First-principles data

the decomposition of HCOOH* to COOH* + H* over Ru(0001) in the presence of coadsorbed cyclopentadienyl (Cp) at 1.3 nm⁻² (1.59 nm² cell) was studied in rev-vdW-DF2 (remark: this method missed its lab check on clean surfaces' barriers), where its activation energy (Ea) relative to the adsorbed reactant state equals 0.26 eV and its activation energy of the reverse reaction from the separately adsorbed products equals 1.11 eV.

the reaction H2O2* → 2 OH* on Ir(111) precovered with 9.7 O per nm² (1.03 nm² cell) was studied in RPBE//rev-vdW-DF2 (remark: the layer rearranges into a higher form than its reference, and a lower one may exist; a structure isn't fully relaxed; the search may have missed a lower arrangement of the layer; the reactant is unbound in this method, so this means little), where its activation energy (Ea) relative to the adsorbed reactant state equals 0.26 eV.